Relaxed structures from a DFT study of SiHCl2 adsorbed on Si-terminated NiSi2(111) precovered with 7.8 CO per nm²

They can include metastable forms and reference structures, such as a clean host or a free molecule. Learned potentials proposed many of the starting structures, and made any amorphous part.

A slab (C9Cl2HNi36O9Si73), relaxed in rev-vdW-DF2 with the first 54 atoms held:
130
Lattice="11.5344 0 0 -5.7672 9.9891 0 0 0 27.5" pbc="T T F"
Si 0 2.22 6
Si 3.845 2.22 6
Si 7.69 2.22 6
Si -1.922 5.55 6
Si 1.922 5.55 6
Si 5.767 5.55 6
Si -3.845 8.879 6
Si 0 8.879 6
Si 3.845 8.879 6
Ni 1.922 1.11 6.785
Ni 5.767 1.11 6.785
Ni 9.612 1.11 6.785
Ni 0 4.44 6.785
Ni 3.845 4.44 6.785
Ni 7.69 4.44 6.785
Ni -1.922 7.769 6.785
Ni 1.922 7.769 6.785
Ni 5.767 7.769 6.785
Si 0 0 7.57
Si 3.845 0 7.57
Si 7.69 0 7.57
Si -1.922 3.33 7.57
Si 1.922 3.33 7.57
Si 5.767 3.33 7.57
Si -3.845 6.659 7.57
Si 0 6.659 7.57
Si 3.845 6.659 7.57
Si 1.922 1.11 9.139
Si 5.767 1.11 9.139
Si 9.612 1.11 9.139
Si 0 4.44 9.139
Si 3.845 4.44 9.139
Si 7.69 4.44 9.139
Si -1.922 7.769 9.139
Si 1.922 7.769 9.139
Si 5.767 7.769 9.139
Ni 0 0 9.924
Ni 3.845 0 9.924
Ni 7.69 0 9.924
Ni -1.922 3.33 9.924
Ni 1.922 3.33 9.924
Ni 5.767 3.33 9.924
Ni -3.845 6.659 9.924
Ni 0 6.659 9.924
Ni 3.845 6.659 9.924
Si 0 2.22 10.709
Si 3.845 2.22 10.709
Si 7.69 2.22 10.709
Si -1.922 5.55 10.709
Si 1.922 5.55 10.709
Si 5.767 5.55 10.709
Si -3.845 8.879 10.709
Si 0 8.879 10.709
Si 3.845 8.879 10.709
Si -1.883 3.306 12.278
Si 1.983 3.337 12.285
Si 5.801 3.291 12.279
Si -3.82 6.634 12.264
Si 0.049 6.667 12.278
Si 3.884 6.658 12.274
Si -1.919 9.963 12.285
Si 1.94 9.964 12.291
Si 5.764 9.97 12.285
Ni 0.066 2.208 13.021
Ni -1.883 5.544 13.037
Ni 5.798 5.52 13.021
Ni -3.873 8.836 13.045
Ni 3.886 2.185 13.066
Ni 7.731 2.199 13.065
Ni 1.987 5.584 13.092
Ni 0.006 8.877 13.067
Ni 3.849 8.851 13.139
Si 0.049 4.435 13.728
Si 1.963 1.072 13.826
Si 9.675 1.112 13.834
Si 3.892 4.4 13.841
Si 7.731 4.428 13.791
Si -1.926 7.764 13.823
Si 5.815 1.091 13.912
Si 5.759 7.706 13.893
Si 1.902 7.787 13.962
Si 0.105 2.263 15.382
Si -1.82 5.506 15.38
Si 5.846 5.495 15.383
Si -3.949 8.826 15.385
Si 3.888 2.095 15.468
Si 7.771 2.212 15.453
Si 2.06 5.567 15.457
Si -0.065 8.85 15.467
Si 3.884 8.852 15.501
Ni 0.157 4.452 15.987
Ni 1.965 1.018 16.14
Ni 9.729 1.158 16.131
Ni 3.95 4.336 16.137
Ni 7.782 4.425 16.077
Ni -2.009 7.745 16.118
Ni 5.874 1.074 16.293
Ni 5.718 7.673 16.328
Ni 1.867 7.781 16.394
Si 7.819 0.04 16.874
Si 1.991 3.273 16.885
Si 5.865 3.318 16.88
Si -1.767 3.435 16.904
Si -0.109 6.565 16.925
Si 7.715 6.592 16.884
Si 0.058 0.139 16.954
Si 3.897 6.454 16.974
Si -2.328 9.716 17.272
C 5.124 0.434 18.005
C 5.638 8.648 18.124
C 2.587 7.239 18.162
C 8.314 0.418 18.63
C 6.414 3.333 18.642
C -1.598 4.388 18.638
C -0.829 5.927 18.646
C 7.563 6.404 18.706
C -3.016 9.135 18.977
O 5.563 0.332 19.11
Si 1.777 3.239 19.224
O 5.377 8.363 19.246
O 2.313 7.351 19.306
O 8.665 0.592 19.71
O 6.749 3.363 19.744
O -1.934 3.975 19.71
O -0.742 6.464 19.711
Cl 0.411 1.773 19.774
H 1.316 4.519 19.825
O 7.408 6.24 19.836
Cl 3.567 2.744 20.127
O -2.906 9.034 20.119

A slab (C9Cl2HNi36O9Si73), relaxed in rev-vdW-DF2 with the first 54 atoms held:
130
Lattice="11.5344 0 0 -5.7672 9.9891 0 0 0 27.5" pbc="T T F"
Si 0 2.22 6
Si 3.845 2.22 6
Si 7.69 2.22 6
Si -1.922 5.55 6
Si 1.922 5.55 6
Si 5.767 5.55 6
Si -3.845 8.879 6
Si 0 8.879 6
Si 3.845 8.879 6
Ni 1.922 1.11 6.785
Ni 5.767 1.11 6.785
Ni 9.612 1.11 6.785
Ni 0 4.44 6.785
Ni 3.845 4.44 6.785
Ni 7.69 4.44 6.785
Ni -1.922 7.769 6.785
Ni 1.922 7.769 6.785
Ni 5.767 7.769 6.785
Si 0 0 7.57
Si 3.845 0 7.57
Si 7.69 0 7.57
Si -1.922 3.33 7.57
Si 1.922 3.33 7.57
Si 5.767 3.33 7.57
Si -3.845 6.659 7.57
Si 0 6.659 7.57
Si 3.845 6.659 7.57
Si 1.922 1.11 9.139
Si 5.767 1.11 9.139
Si 9.612 1.11 9.139
Si 0 4.44 9.139
Si 3.845 4.44 9.139
Si 7.69 4.44 9.139
Si -1.922 7.769 9.139
Si 1.922 7.769 9.139
Si 5.767 7.769 9.139
Ni 0 0 9.924
Ni 3.845 0 9.924
Ni 7.69 0 9.924
Ni -1.922 3.33 9.924
Ni 1.922 3.33 9.924
Ni 5.767 3.33 9.924
Ni -3.845 6.659 9.924
Ni 0 6.659 9.924
Ni 3.845 6.659 9.924
Si 0 2.22 10.709
Si 3.845 2.22 10.709
Si 7.69 2.22 10.709
Si -1.922 5.55 10.709
Si 1.922 5.55 10.709
Si 5.767 5.55 10.709
Si -3.845 8.879 10.709
Si 0 8.879 10.709
Si 3.845 8.879 10.709
Si -1.881 3.316 12.28
Si 1.973 3.338 12.296
Si 5.803 3.29 12.27
Si -3.813 6.641 12.268
Si 3.875 6.642 12.286
Si 0.043 6.656 12.29
Si -5.763 9.984 12.293
Si -1.895 9.975 12.285
Si 1.937 9.962 12.287
Ni 0.053 2.227 13.05
Ni 7.731 2.2 13.032
Ni -1.895 5.545 13.039
Ni 5.809 5.508 13.014
Ni -3.84 8.862 13.021
Ni 3.892 2.201 13.065
Ni 1.97 5.567 13.116
Ni 0.014 8.869 13.084
Ni 3.845 8.851 13.107
Si 1.97 1.094 13.794
Si 9.659 1.107 13.827
Si 0.031 4.445 13.83
Si 3.893 4.401 13.844
Si 7.735 4.407 13.808
Si 5.784 7.722 13.794
Si -1.917 7.762 13.847
Si 5.812 1.098 13.906
Si 1.909 7.779 13.963
Si -3.864 8.858 15.349
Si 0.094 2.218 15.432
Si 7.743 2.156 15.413
Si -1.874 5.51 15.408
Si 5.867 5.462 15.36
Si 3.892 2.097 15.497
Si 2.057 5.531 15.494
Si 3.9 8.805 15.489
Si -0.045 8.857 15.496
Ni 1.952 1.058 16.089
Ni 9.711 1.089 16.117
Ni 3.958 4.37 16.136
Ni 7.777 4.358 16.108
Ni 0.074 4.461 16.123
Ni 5.811 7.673 16.085
Ni -1.99 7.716 16.157
Ni 5.857 1.049 16.277
Ni 1.931 7.769 16.387
Si 7.823 0.031 16.91
Si -1.818 3.288 16.854
Si 1.996 3.28 16.88
Si 5.837 3.284 16.89
Si -0.034 6.637 16.891
Si 7.696 6.577 16.855
Si -5.715 9.943 16.884
Si 4.028 6.519 16.967
Si -2.603 9.636 17.416
C 4.975 0.175 17.858
C 2.719 7.279 18.157
C -2.045 3.689 18.636
C 8.009 0.392 18.744
C 6.241 3.376 18.68
C 7.543 6.39 18.675
C -0.467 6.73 18.691
C -5.335 9.338 18.704
O -0.225 9.825 18.871
C -3.755 9.293 18.974
Si 1.943 3.322 19.214
O 2.433 7.382 19.301
O 5.398 8.979 19.532
O -2.253 3.977 19.735
O 8.267 0.704 19.818
O 6.548 3.433 19.792
H 1.844 4.692 19.789
O 7.439 6.233 19.813
O -0.764 6.721 19.803
Cl 0.333 2.226 19.922
Cl 3.602 2.398 20.023
O -3.337 9.161 20.1

A slab (C9Cl2HNi36O9Si73), relaxed in rev-vdW-DF2 with the first 54 atoms held:
130
Lattice="11.5344 0 0 -5.7672 9.9891 0 0 0 27.5" pbc="T T F"
Si 0 2.22 6
Si 3.845 2.22 6
Si 7.69 2.22 6
Si -1.922 5.55 6
Si 1.922 5.55 6
Si 5.767 5.55 6
Si -3.845 8.879 6
Si 0 8.879 6
Si 3.845 8.879 6
Ni 1.922 1.11 6.785
Ni 5.767 1.11 6.785
Ni 9.612 1.11 6.785
Ni 0 4.44 6.785
Ni 3.845 4.44 6.785
Ni 7.69 4.44 6.785
Ni -1.922 7.769 6.785
Ni 1.922 7.769 6.785
Ni 5.767 7.769 6.785
Si 0 0 7.57
Si 3.845 0 7.57
Si 7.69 0 7.57
Si -1.922 3.33 7.57
Si 1.922 3.33 7.57
Si 5.767 3.33 7.57
Si -3.845 6.659 7.57
Si 0 6.659 7.57
Si 3.845 6.659 7.57
Si 1.922 1.11 9.139
Si 5.767 1.11 9.139
Si 9.612 1.11 9.139
Si 0 4.44 9.139
Si 3.845 4.44 9.139
Si 7.69 4.44 9.139
Si -1.922 7.769 9.139
Si 1.922 7.769 9.139
Si 5.767 7.769 9.139
Ni 0 0 9.924
Ni 3.845 0 9.924
Ni 7.69 0 9.924
Ni -1.922 3.33 9.924
Ni 1.922 3.33 9.924
Ni 5.767 3.33 9.924
Ni -3.845 6.659 9.924
Ni 0 6.659 9.924
Ni 3.845 6.659 9.924
Si 0 2.22 10.709
Si 3.845 2.22 10.709
Si 7.69 2.22 10.709
Si -1.922 5.55 10.709
Si 1.922 5.55 10.709
Si 5.767 5.55 10.709
Si -3.845 8.879 10.709
Si 0 8.879 10.709
Si 3.845 8.879 10.709
Si -1.909 3.316 12.284
Si 1.948 3.326 12.286
Si 5.789 3.297 12.278
Si -3.822 6.637 12.268
Si 3.879 6.638 12.287
Si 0.026 6.666 12.291
Si -5.728 9.98 12.282
Si -1.896 9.975 12.288
Si 1.97 9.965 12.293
Ni 0.021 2.222 13.048
Ni -1.904 5.546 13.029
Ni 5.806 5.518 13.041
Ni 3.864 2.206 13.057
Ni 7.705 2.192 13.071
Ni 1.944 5.547 13.069
Ni -3.823 8.839 13.078
Ni 3.915 8.849 13.082
Ni 0.036 8.892 13.077
Si 1.942 1.09 13.808
Si 9.638 1.097 13.845
Si 0.016 4.447 13.827
Si 3.872 4.427 13.825
Si 7.725 4.41 13.826
Si -1.875 7.762 13.839
Si 1.962 7.77 13.85
Si 5.78 1.113 13.938
Si 5.822 7.704 13.907
Si 0.059 2.275 15.413
Si -1.903 5.547 15.384
Si 5.803 5.492 15.419
Si -3.832 8.86 15.441
Si 4.009 8.858 15.425
Si 7.721 2.138 15.466
Si 3.83 2.217 15.451
Si 1.953 5.544 15.459
Si 0.106 8.915 15.471
Ni 1.927 1.079 16.108
Ni 3.859 4.428 16.126
Ni 7.745 4.386 16.118
Ni 0.005 4.484 16.145
Ni -1.852 7.775 16.132
Ni 9.682 1.093 16.167
Ni 2.036 7.788 16.156
Ni 5.743 1.141 16.378
Ni 5.867 7.656 16.369
Si -1.865 3.313 16.894
Si 1.933 3.315 16.918
Si 5.771 3.374 16.896
Si -3.719 6.57 16.867
Si 3.864 6.605 16.926
Si 0.064 6.674 16.872
Si -1.956 9.983 16.886
Si 0.046 0.123 16.968
Si 2.365 9.78 17.234
C 6.589 0.691 18.086
C 5.969 8.617 18.131
C 6.123 3.846 18.642
C 9.383 3.353 18.711
C -3.265 6.49 18.656
C 0.26 6.983 18.67
C -2.134 9.64 18.691
C 3.854 6.443 18.758
C 3.246 9.32 18.904
O 6.366 0.856 19.247
Si 1.759 3.22 19.25
O 6.211 8.335 19.262
O 6.36 4.229 19.707
Cl 0.427 1.731 19.832
O 9.161 3.454 19.841
O -2.912 6.389 19.75
O 0.322 7.229 19.8
O -2.229 9.357 19.805
H 1.294 4.476 19.905
O 3.971 6.307 19.901
Cl 3.573 2.717 20.111
O 3.219 9.402 20.057

A slab (C9Ni36O9Si72), relaxed in rev-vdW-DF2 with the first 54 atoms held:
126
Lattice="11.5344 0 0 -5.7672 9.9891 0 0 0 27.5" pbc="T T F"
Si 0 2.22 6
Si 3.845 2.22 6
Si 7.69 2.22 6
Si -1.922 5.55 6
Si 1.922 5.55 6
Si 5.767 5.55 6
Si -3.845 8.879 6
Si 0 8.879 6
Si 3.845 8.879 6
Ni 1.922 1.11 6.785
Ni 5.767 1.11 6.785
Ni 9.612 1.11 6.785
Ni 0 4.44 6.785
Ni 3.845 4.44 6.785
Ni 7.69 4.44 6.785
Ni -1.922 7.769 6.785
Ni 1.922 7.769 6.785
Ni 5.767 7.769 6.785
Si 0 0 7.57
Si 3.845 0 7.57
Si 7.69 0 7.57
Si -1.922 3.33 7.57
Si 1.922 3.33 7.57
Si 5.767 3.33 7.57
Si -3.845 6.659 7.57
Si 0 6.659 7.57
Si 3.845 6.659 7.57
Si 1.922 1.11 9.139
Si 5.767 1.11 9.139
Si 9.612 1.11 9.139
Si 0 4.44 9.139
Si 3.845 4.44 9.139
Si 7.69 4.44 9.139
Si -1.922 7.769 9.139
Si 1.922 7.769 9.139
Si 5.767 7.769 9.139
Ni 0 0 9.924
Ni 3.845 0 9.924
Ni 7.69 0 9.924
Ni -1.922 3.33 9.924
Ni 1.922 3.33 9.924
Ni 5.767 3.33 9.924
Ni -3.845 6.659 9.924
Ni 0 6.659 9.924
Ni 3.845 6.659 9.924
Si 0 2.22 10.709
Si 3.845 2.22 10.709
Si 7.69 2.22 10.709
Si -1.922 5.55 10.709
Si 1.922 5.55 10.709
Si 5.767 5.55 10.709
Si -3.845 8.879 10.709
Si 0 8.879 10.709
Si 3.845 8.879 10.709
Si 1.945 3.317 12.28
Si 5.788 3.291 12.28
Si 9.618 3.313 12.283
Si -3.821 6.638 12.272
Si 3.883 6.629 12.281
Si 0.023 6.657 12.286
Si -5.737 9.973 12.277
Si -1.9 9.97 12.284
Si 1.97 9.951 12.288
Ni 0.01 2.214 13.04
Ni 5.81 5.511 13.043
Ni 3.86 2.198 13.075
Ni 7.703 2.171 13.06
Ni -1.909 5.543 13.055
Ni 1.945 5.539 13.055
Ni -3.829 8.845 13.077
Ni 3.908 8.837 13.095
Ni 0.033 8.884 13.062
Si 1.929 1.092 13.81
Si 9.641 1.086 13.847
Si 0.023 4.434 13.808
Si 3.87 4.425 13.822
Si 7.721 4.388 13.837
Si 5.77 1.102 13.925
Si 1.955 7.75 13.856
Si 5.823 7.697 13.912
Si -1.882 7.765 13.855
Si 7.716 2.089 15.447
Si 0.05 2.271 15.398
Si -1.896 5.537 15.419
Si 1.96 5.501 15.438
Si 5.829 5.488 15.431
Si 3.998 8.821 15.436
Si -3.844 8.87 15.44
Si 0.108 8.894 15.44
Si 3.816 2.21 15.471
Ni 1.902 1.093 16.117
Ni 7.754 4.334 16.134
Ni 3.882 4.424 16.123
Ni 0.011 4.466 16.117
Ni 9.669 1.051 16.165
Ni -1.87 7.771 16.157
Ni 2.017 7.75 16.165
Ni 5.738 1.102 16.342
Ni 5.875 7.652 16.382
Si -1.858 3.28 16.87
Si 5.789 3.337 16.875
Si -3.708 6.545 16.886
Si 3.866 6.593 16.926
Si 0.062 6.667 16.872
Si -1.958 9.965 16.872
Si 0.036 0.1 16.957
Si 1.936 3.327 17.002
Si 2.345 9.745 17.234
C 6.54 0.611 18.064
C 5.988 8.617 18.147
C 3.358 0.201 18.652
C -1.725 3.34 18.697
C 5.658 3.623 18.69
C -3.469 6.151 18.675
C -0.005 6.411 18.688
C 3.806 6.477 18.764
C 3.228 9.31 18.908
O 6.259 0.714 19.219
O 6.243 8.328 19.272
O 3.078 0.252 19.769
O 5.631 3.851 19.822
O -3.373 5.916 19.803
O -0.049 6.259 19.835
O -1.668 3.388 19.852
O 3.877 6.304 19.905
O 3.202 9.421 20.059
